First-principles data

DFT (r2SCAN) predicts that Sn<sub>3</sub>GeO<sub>8</sub> (Cmmm) has a net magnetization of 0.0 μB/atom.